Computed values

Bi2EuNa3S6 (No. 12) by PBEsol (remark: without LO-TO splitting) -> highest zone-center phonon 242 cm-1
SnInSb (No. 216), on the lattice of InSnBi by LDA (remark: doubtful; without LO-TO splitting) -> highest zone-center phonon 84 cm-1
BeCd3Se4 (No. 160) by PBEsol (remark: without LO-TO splitting) -> highest zone-center phonon 520 cm-1
Rb2GeSeTe (P21/m) by PBEsol (remark: without LO-TO splitting) -> highest zone-center phonon 250 cm-1
MoFr2OI5 (No. 107), -4.5% uniaxial strain along [110] by r2SCAN (remark: not the ground state; without LO-TO splitting) -> highest zone-center phonon 982 cm-1
ordered Na0.5Cs0.5CaCl3 (No. 146) by PET-MAD-S 1.6+D3(BJ) (machine-learned potential) (remark: without LO-TO splitting) -> highest zone-center phonon 278 cm-1
BaAs2P (No. 12) by MACE-MPA-0 (machine-learned potential) (remark: without LO-TO splitting) -> highest zone-center phonon 317 cm-1
IrLaSr (No. 156) by r2SCAN (remark: without LO-TO splitting) -> highest zone-center phonon 140 cm-1
Mg2Hg5S7 (R3m), +3% shear strain between [0001] and [1-100] by PBEsol (remark: without LO-TO splitting) -> highest zone-center phonon 357 cm-1
ordered Mg0.75Zn0.25S0.25Te0.75 (No. 160) by PBEsol (remark: without LO-TO splitting) -> highest zone-center phonon 356 cm-1
L12 TiAl3 (Pm-3m), +1% uniaxial strain along [110] by HSE12s (remark: without LO-TO splitting) -> highest zone-center phonon 356 cm-1
rhombohedral perovskite AlLaO3, -3% biaxial strain in the (0001) plane by PBEsol (remark: without LO-TO splitting) -> highest zone-center phonon 815 cm-1
Zn2Ge2P3Sb (C2) by r2SCAN (remark: without LO-TO splitting) -> highest zone-center phonon 371 cm-1
TiB3N4 (No. 6) by PBEsol (remark: without LO-TO splitting) -> highest zone-center phonon 1237 cm-1
CsCl-type InRh, -1.6% biaxial strain in the (110) plane by PBEsol (remark: without LO-TO splitting) -> highest zone-center phonon 204 cm-1
Cu3Au-type InPt3, +1.6% biaxial strain in the (111) plane, other dimensions held by HISS (remark: without LO-TO splitting) -> highest zone-center phonon 177 cm-1